Simulation summary

According to r2SCAN with spin-orbit coupling, NaSbTeSe (space group Cc) has a r²SCAN conduction-band-edge Rashba constant of 6.36 eV Å, a fraction of the CBM spin texture along a single axis (r2SCAN) of 100 %, a r²SCAN-calculated overall uniaxial share of spin polarisation at the conduction band edge of 98 % and a r2SCAN VBM valley splitting of 0.000 meV. At the r2SCAN with spin-orbit coupling level, Hg3S2F2 (space group I2_13) shows a r²SCAN conduction-band-edge Rashba constant of 0.01 eV Å and a r2SCAN VBM valley splitting of 0.000 meV. According to r2SCAN with spin-orbit coupling, cinnabar HgTe (space group P3121) has a r²SCAN conduction-band-edge Rashba constant of 0.24 eV Å, a fraction of the CBM spin texture along a single axis (r2SCAN) of 92 %, a r²SCAN-calculated overall uniaxial share of spin polarisation at the conduction band edge of 92 % and a r2SCAN VBM valley splitting of 0.000 meV. According to r2SCAN with spin-orbit coupling, Mg2Al2Se5 (space group P21) has a r²SCAN conduction-band-edge Rashba constant of 0.01 eV Å and a r2SCAN VBM valley splitting of 0.000 meV. At the r2SCAN with spin-orbit coupling level, Hg3Te2Br2 (space group C2) shows a r²SCAN conduction-band-edge Rashba constant of 0.37 eV Å, a fraction of the CBM spin texture along a single axis (r2SCAN) of 78 %, a r²SCAN-calculated overall uniaxial share of spin polarisation at the conduction band edge of 71 % and a r2SCAN VBM valley splitting of 0.000 meV. According to r2SCAN with spin-orbit coupling, Ga2SnGe2Te3 (space group R3m) has a r²SCAN conduction-band-edge Rashba constant of 0.20 eV Å, a fraction of the CBM spin texture along a single axis (r2SCAN) of 50 %, a r²SCAN-calculated overall uniaxial share of spin polarisation at the conduction band edge of 50 % and a r2SCAN VBM valley splitting of 0.000 meV. At the r2SCAN with spin-orbit coupling level, Tl3TaS4 (space group I-43m) shows a r²SCAN conduction-band-edge Rashba constant of 0.00 eV Å and a r2SCAN VBM valley splitting of 0.000 meV. At the r2SCAN with spin-orbit coupling level, bismuth telluride iodide (space group P3m1) shows a r²SCAN conduction-band-edge Rashba constant of 3.03 eV Å, a fraction of the CBM spin texture along a single axis (r2SCAN) of 50 %, a r²SCAN-calculated overall uniaxial share of spin polarisation at the conduction band edge of 50 % and a r2SCAN VBM valley splitting of 0.000 meV. According to r2SCAN with spin-orbit coupling, Ag4(AsO4)Cl (space group P2_1) has a r²SCAN conduction-band-edge Rashba constant of 0.03 eV Å and a r2SCAN VBM valley splitting of 0.000 meV. According to r2SCAN with spin-orbit coupling, CsLiIn (space group I-42m) has a r²SCAN conduction-band-edge Rashba constant of 0.18 eV Å, a fraction of the CBM spin texture along a single axis (r2SCAN) of 52 %, a r²SCAN-calculated overall uniaxial share of spin polarisation at the conduction band edge of 50 % and a r2SCAN VBM valley splitting of 0.000 meV.